At the HSE level, HfPdSb (010) (Pnma, orthorhombic) (4.4 Å thick) shows a computed bandgap energy of 0.00 eV.
At the GGA-PBEsol level, La₃PdPt₃Ga₄ (Imm2, orthorhombic) shows a computed bandgap energy of 0.00 eV.
According to HSEsol, a (111) film of Ir6Al2B (about 9 Å thick (on the ordered crystal's own axes)) has a computed bandgap energy of 0.00 eV.
According to HSE03, the (110) surface of MgNb2Ir3 (P4/mmm) (8.2 Å film) has a computed bandgap energy of 0.00 eV.
At the HSE level, AuCrTe₂ (101̄0) (R3̄m, rhombohedral) (4.6 Å thick) shows a computed bandgap energy of 0.00 eV.
At the HSE level, inverse perovskite Sr₃GeO (Pnma, orthorhombic) shows a computed bandgap energy of 0.76 eV.
At the HSE level, Rb2MgMnF6 (P4/mmm) (remark: not the ground state) shows a computed bandgap energy of 5.14 eV.
According to HSE06+D3, an ultrathin sheet of tetragonal H₄NBr (layer count 1) has a computed bandgap energy of 5.98 eV.
According to HSE, Rh₂Ni (P3̄m1, trigonal) has a computed bandgap energy of 0.00 eV.
At the HSE level, Sc₅Co₄Ga (110) (P4/mmm, tetragonal) (8.8 Å thick) shows a computed bandgap energy of 0.00 eV.
At the WC level, ZrTiSi₄ (010) (P1̄, triclinic) (15.1 Å thick) shows a computed bandgap energy of 0.00 eV.
According to r²SCAN, InAlGa4PAs5 (Cm) has a computed bandgap energy of 1.00 eV.
At the r²SCAN level, Rh₃Sn (100) (I4/mmm, tetragonal) (7.9 Å thick) shows a computed bandgap energy of 0.00 eV.
According to rVV10, GeTiSe₃ (R3̄, rhombohedral) has a computed bandgap energy of 0.00 eV.
According to r²SCAN, TaMoS₃Se (Cm, monoclinic) has a computed bandgap energy of 0.00 eV.
According to r2SCAN+D3(BJ), a sheet of Ta2CrS6 (C2/m) (2 layers) has a computed bandgap energy of 0.00 eV.
At the HSE level, Sc₄AgCu (110) (P4/mmm, tetragonal) (9.1 Å thick) shows a computed bandgap energy of 0.00 eV.
At the r2SCAN+rVV10 level, ZrNbMn₄ (101̄0) (P3̄m1, trigonal) (8.3 Å thick) shows a computed bandgap energy of 0.00 eV.
According to GGA-PBEsol, Ni₄AgAuSn₈ (C2/m, monoclinic) has a computed bandgap energy of 0.00 eV.
At the vdW-DF3-opt2 level, Hf₂RuRh (P4/mmm, tetragonal) shows a computed bandgap energy of 0.00 eV.
According to r2SCAN+rVV10, Hf₃Te₂ (I4/mmm, tetragonal) has a computed bandgap energy of 0.00 eV.
At the r2SCAN+rVV10 level, SnPtTe₄ (P1̄, triclinic) shows a computed bandgap energy of 0.00 eV.
At the r2SCAN+D3(BJ) level, an ultrathin sheet of ReSTe (P1̄, triclinic) (layer count 1) shows a computed bandgap energy of 1.09 eV.
At the r²SCAN level, YbCr₂Si₂ (100) (I4/mmm, tetragonal) (5.6 Å thick) (remark: 4f levels left out) shows a computed bandgap energy of 0.00 eV.